{"formula": "N on O's site in a stack of amorphous Al2O3 between TaN(001) electrodes", "case": "2.1 Å from the electrode's outer plane at interface 1, at a site bonded to 2 Al + 1 Ta, 8.0×10¹³ per cm²", "xc": "DFT (PBEsol)", "remark": "one site in one model; only its sign was checked against measurements", "ΔΦe, positive for increasing effective work function [eV]": 0.26}
{"formula": "O vacancy in an Mo(110)/monoclinic HfO2(010)/Mo(110) stack with 5.6 more O per nm²", "case": "1.7 Å from the outermost electrode layer at interface 2, site with 2 Hf + 2 Mo nearest neighbours, areal density 9.4×10¹³ cm⁻²", "xc": "r2SCAN meta-GGA", "remark": "one site in one model; only its sign was checked against measurements", "ΔΦe, positive for increasing effective work function [eV]": -0.06}
{"formula": "Al on N's site in a stack of amorphous HfO2 between TiN(111) electrodes with 5.2 more O per nm²", "case": "in the electrode's outer plane at interface 1, at a site bonded to 6 Ti, 8.6×10¹³ per cm²", "xc": "r2SCAN meta-GGA", "remark": "one site in one model; the defect moves or rebonds away from this site; includes a wider rearrangement of the stack; only its sign was checked against measurements", "ΔΦe, positive for increasing effective work function [eV]": 0.36}
{"formula": "Si_Al in an amorphous-Al2O3 stack between W(110) electrodes carrying 6.2×10¹⁴ additional O per cm²", "case": "3.1 angstrom from the electrode's outer atomic plane at interface no. 1, inside non-crystalline Al2O3, bonding partners 4 O, 8.8×10¹³ per square centimetre", "xc": "r2SCAN meta-GGA", "remark": "one site in one model; only its sign was checked against measurements", "ΔΦe, positive for increasing effective work function [eV]": -0.20}
{"formula": "Mg_Al in the Ru(0001)/a-Al2O3/Ru(0001) stack", "case": "2.4 Å from the outermost electrode layer at interface 1, site with 3 O + 2 Ru nearest neighbours, areal density 10.5×10¹³ cm⁻²", "xc": "r2SCAN meta-GGA", "remark": "one site in one model; only its sign was checked against measurements", "ΔΦe, positive for increasing effective work function [eV]": 0.27}
{"formula": "H_int in a W/o-Hf0.5Zr0.5O2/W capacitor with (001)-oriented electrodes", "case": "d = 1.5 Å from the electrode's outermost plane, interface 2, 7.5×10¹³ cm^-2", "xc": "r2SCAN meta-GGA", "remark": "one site in one model; only its sign was checked against measurements", "ΔΦe, positive for increasing effective work function [eV]": -0.04}
{"formula": "C_O in the Mo(110)/a-Al2O3/Mo(110) stack", "case": "electrode termination layer at interface 1, bonded to 1 Al and 3 Mo atoms, sheet density 8.9×10¹³/cm²", "xc": "DFT (PBEsol)", "remark": "one site in one model; the defect moves or rebonds away from this site; another form of the defect shifts it differently; only its sign was checked against measurements", "ΔΦe, positive for increasing effective work function [eV]": 0.04}
{"formula": "O_N substitution in the TiN(001)/amorphous ZrO2/TiN(001) sandwich", "case": "in the electrode, 4.2 Å from interface 1, coordinated by 6 Ti, 8.6×10¹³ cm⁻²", "xc": "r2SCAN meta-GGA", "remark": "one site in one model; the oxide holds a little charge at the Fermi level; only its sign was checked against measurements", "ΔΦe, positive for increasing effective work function [eV]": -0.02}
{"formula": "Si at Ti's lattice site in an m-HfO2(001) stack between Ti3AlC(001) electrodes", "case": "on a site coordinated to 4 Al + 1 C + 1 O in the electrode plane adjoining interface 1, at an areal concentration of 7.5×10¹³ cm⁻²", "xc": "HSE06 hybrid DFT", "remark": "one site in one model; includes another atom's leaving its site; run without spin; only its sign was checked against measurements", "ΔΦe, positive for increasing effective work function [eV]": 0.08}
{"formula": "C at O's lattice site in an m-HfO2(001) stack between TaN(001) electrodes", "case": "2.2 Å from the outermost electrode layer at interface 1, site with 2 Hf + 1 Ta nearest neighbours, areal density 7.5×10¹³ cm⁻²", "xc": "HSE06 hybrid DFT", "remark": "one site in one model; only its sign was checked against measurements", "ΔΦe, positive for increasing effective work function [eV]": 0.37}
{"formula": "Hf-site Al in O-enriched W(110)/m-HfO2(010)/W(110) (+5.6 O/nm²)", "case": "interface #1, 3.0 Å from the electrode's outermost atomic layer, in the monoclinic phase of HfO2, CN = 6 (O), 9.4×10¹³/cm²", "xc": "r2SCAN meta-GGA", "remark": "one site in one model; another form of the defect shifts it differently; only its sign was checked against measurements", "ΔΦe, positive for increasing effective work function [eV]": 0.10}
{"formula": "interstitial Cl in a stack of orthorhombic Hf0.5Zr0.5O2 between TiN(111) electrodes with 5.6 more O per nm²", "case": "d = 1.5 Å from the electrode's outermost plane, interface 1, 6.3×10¹³ cm^-2", "xc": "DFT (PBEsol)", "remark": "one site in one model; the defect moves or rebonds away from this site; the oxide holds a little charge at the Fermi level; only its sign was checked against measurements", "ΔΦe, positive for increasing effective work function [eV]": -0.04}
{"formula": "H on O's site in a stack of amorphous Al2O3 between TiN(001) electrodes with 5.2 more O per nm²", "case": "1.8 Å from the electrode's outer plane at interface 1, at a site bonded to 2 Al + 1 Ti, 8.6×10¹³ per cm²", "xc": "r2SCAN meta-GGA", "remark": "one site in one model; only its sign was checked against measurements", "ΔΦe, positive for increasing effective work function [eV]": -0.12}
{"formula": "interstitial O atom in a symmetric Pt(111)/amorphous Al2O3/Pt(111) structure", "case": "d = 1.2 Å from the electrode's outermost plane, interface 1, 9.9×10¹³ cm^-2", "xc": "LAK", "remark": "one site in one model; run without spin; only its sign was checked against measurements", "ΔΦe, positive for increasing effective work function [eV]": 0.09}
{"formula": "F on O's site in a stack of amorphous HfO2 and amorphous SiO2 between TiN(001) electrodes with 1.7 more O per nm²", "case": "2.1 Å from the electrode's outer plane at interface 1 (with the amorphous HfO2), at a site bonded to 2 Hf + 1 Ti, 8.6×10¹³ per cm²", "xc": "LAK", "remark": "one site in one model; only its sign was checked against measurements", "ΔΦe, positive for increasing effective work function [eV]": -0.17}
{"formula": "interstitial O atom in a symmetric Ru(0001)/amorphous HfO2/Ru(0001) structure", "case": "in the electrode, 3.5 Å from interface 1, 10.5×10¹³ cm⁻²", "xc": "LAK", "remark": "one site in one model; only its sign was checked against measurements", "ΔΦe, positive for increasing effective work function [eV]": 0.04}